| Compound | Case | Functional | Remark | Desorption energy of both gaseous products [eV] |
|---|---|---|---|---|
| a-HfO2 with 6.7 OH/nm² | etch step *Hf + *OH + HF(g) + H2O(g) → *Hf-F + H2O(g) + H2O(g) (HF turning OH into H2O, with H2O as the proton's relay), 1.19 nm² slab cell | rev-vdW-DF2//r²SCAN+rVV10 | not checked against measurements; a better way to the gas may need less; one patch of a glass that a learned potential made | 1.02 |
| amorphous SiO2 with 4.1 OH per nm² | etch step (*O)3Si(OH) + HF(g) + MeOH(g) → (*O)3SiF + CH3OH(g) + H2O(g) (HF replacing OH, with MeOH as the proton's relay), at a site where one Si atom starts bonded to O at 1.59, O at 1.61, O at 1.64, O at 1.65 Å, 1.45 nm² cell | ωB97M-V//r²SCAN+rVV10 | not checked against measurements; a better way to the gas may need less; one patch of a glass that a learned potential made; one site of one small amorphous model; the surface is metastable, as it has a lower form | 0.81 |
| AlN(0001) with 75% of the top-layer Al atoms terminated by NH2 and 25% by NH3 | etch step *Al + *NH2 + HF(g) + NH3(g) → *Al-F + NH3(g) + NH3(g) (HF turning NH2 into NH3, with NH3 as the proton's relay), A_cell = 1.00 nm² | RPBE//r²SCAN+rVV10 | not checked against measurements; includes a rearrangement after desorption; the polar slab has an unscreened field | -3.33 |
| ZrO2(-111) in the monoclinic phase, hydroxylated with 4.5 bridge-site OH per nm² | etch step *Zr + *OH + HCl(g) + H2O(g) → *Zr-Cl + H2O(g) + H2O(g) (HCl turning OH into H2O, with H2O as the proton's relay), 1.33 nm² slab cell | rev-vdW-DF2//r²SCAN+rVV10 | not checked against measurements; a better way to the gas may need less | 2.12 |
| chlorinated α-Al2O3(0001), with 5.1 terminal Cl and 5.1 bridging OH per nm² | etch step *AlCl + *OH + HF(g) + HF(g) → *AlCl-F + HF(g) + H2O(g) (HF turning OH into H2O, with a second HF as the proton's relay), 1.37 nm² cell | r²SCAN+rVV10 | not checked against measurements; includes a rearrangement after desorption; the product is barely a minimum | -0.43 |
| a-InGaZnO4 with 6.9 OH/nm² | etch step *Zn + *OH + HF(g) + H2O(g) → *Zn-F + H2O(g) + H2O(g) (HF turning OH into H2O, with H2O as the proton's relay, with its F going to Zn), 1.16 nm² slab cell | RPBE//r²SCAN+rVV10 | not checked against measurements; a better way to the gas may need less; one patch of a glass that a learned potential made; the surface is metastable, as it has a lower form | 1.36 |